Simulation summary

Q: What does DFT (r2SCAN) give for C_i near the SiO₂/4H-SiC interface, polar (0001) and (000-1) faces (1.0 Å into the amorphous SiO2 from interface 1, the Si face, (0001), of 4H-SiC against SiO2, bonded to 1 H + 1 O + 1 Si at charge +2, bonded to 1 O + 3 Si at charge -2) (remark: one site in one model; shallow levels aren't counted; the defect moves or rebonds away from this site)?
A: The charge state stable throughout the bandgap of 4H-SiC is 0.00 e.